With DFT (PBEsol), we obtain for hexagonal In4AuAg in P-6m2 (1/1 superlattice) a bulk modulus B0 of 60 GPa. Calculations on Fe2ZnSi in P4/mmm with WC (remark: doubtful: it includes the strain energy of another functional's geometry) yield a formation energy from the elements of -0.22 eV per atom. With MS-PBEl, we obtain for tetragonal AgRu4MoNbTi in P4mm (2/2 superlattice) a formation energy from the elements of -0.14 eV per atom. With DFT (PBEsol), we obtain for tetragonal Co2WMoTi2Nb2 in P4mm (1/1 superlattice) a formation energy from the elements of -0.15 eV per atom. Calculations on YS2 in Immm with WC yield a calculated Eg of 1.17 eV. Calculations on a sheet of CdBr2 (two layers, parallel, Br over a deeper Br) with rev-vdW-DF2 yield a calculated direct gap Eg,dir of 2.915 eV. Calculations on tetragonal Ni4Fe in I4/m with DFT (r2SCAN) yield a density of states N(E) averaged over approximately EF ± 0.4 eV of 0.950 states/eV per atom, a near-EF spin polarization of -69.99 % and a highest spin moment of any atom of 3.069 μ_B. With MACE-MPA-0 (machine-learned potential), we obtain for Ta4WRu in P4/mmm a mean atomic volume of 17.0 Å^3/atom. Calculations on PdPt2NiGe2 in P3m1 with DFT (r2SCAN) yield a calculated Eg of 0.00 eV. With r2SCAN+D3(BJ), we obtain for a sheet of ErHCl (double layer, interlayer rotation 180°, Cl–Cl eclipsed across the interface) (remark: doubtful) a work function of 4.02 eV. With DFT (r2SCAN), we obtain for tetragonal Mo3Ta in P4/mmm a formation energy from the elements of -0.12 eV per atom. With TPSS, we obtain for trigonal InAlGa2Se2S2 in P3m1 (2/2 superlattice) a calculated Eg of 1.14 eV.